Within EAM (force field), TaTiMo₁₀ [P-1, No. 2] is found to have a softest optical mode frequency at q = 0 (negative if unstable) of 121.0 cm⁻¹.

Within PET-OMat-S (machine-learned potential), BaHgS₂ [R-3m, No. 166] is found to have a softest optical mode frequency at q = 0 (negative if unstable) of 55.51 cm⁻¹.

PtPdSi4 [P4/mmm] (at 5 GPa) was studied in HSE, where its softest optical mode frequency at q = 0 (negative if unstable) equals 71.41 cm⁻¹.

Within GGA-PBEsol, TiWCoCu [Pmmm, No. 47] is found to have a softest optical mode frequency at q = 0 (negative if unstable) of 133.5 cm⁻¹.

Mg₆Al₂N [Fm-3m, No. 225] was studied in GGA-PBEsol, where its softest optical mode frequency at q = 0 (negative if unstable) equals 112.0 cm⁻¹, its electron-phonon coupling constant λ equals 0.357 and its 300 K electron mean free path equals 10.76 nm.

LaAgIn₅ [P4/mmm, No. 123] was studied in SevenNet-l3i5 (machine-learned potential), where its softest optical mode frequency at q = 0 (negative if unstable) equals 29.11 cm⁻¹.

Within PET-OMat-S (machine-learned potential), TiIrZnAl [F-43m, No. 216] is found to have a softest optical mode frequency at q = 0 (negative if unstable) of 113.0 cm⁻¹.

CsFeF₆ [R-3m, No. 166] was studied in r²SCAN, where its softest optical mode frequency at q = 0 (negative if unstable) equals -37.58 cm⁻¹.

Within GGA-PBEsol, CaMg₂Se₃ [P-3m1, No. 164] is found to have a softest optical mode frequency at q = 0 (negative if unstable) of 85.16 cm⁻¹, an ε∞ (isotropic average) of 6.440, a n_avg (long-wavelength limit, mean over directions) of 2.538 and an extraordinary minus ordinary refractive index of 0.009.

Within PET-OMAD-S (machine-learned potential), CdZnPb2As4 [I-4] is found to have a softest optical mode frequency at q = 0 (negative if unstable) of 38.27 cm⁻¹.

ordered MgS₀.₅Se₀.₅ [P3m1, No. 156] was studied in GGA-PBEsol, where its softest optical mode frequency at q = 0 (negative if unstable) equals 69.08 cm⁻¹, its isotropic average of the lattice thermal conductivity tensor at 300 K equals 14.05 W/(m·K), its 300 K lattice thermal conductivity (LTC) transverse to the c axis equals 15.36 W/(m·K), its c-axis lattice thermal conductivity at 300 K equals 11.42 W/(m·K) and its average lattice thermal conductivity of the isotopically pure crystal at 300 K equals 14.83 W/(m·K).

TaSnSe₂ [P-6m2, No. 187] (-0.75% uniaxial strain along [1-100]) was studied in HSE, where its softest optical mode frequency at q = 0 (negative if unstable) equals 32.12 cm⁻¹.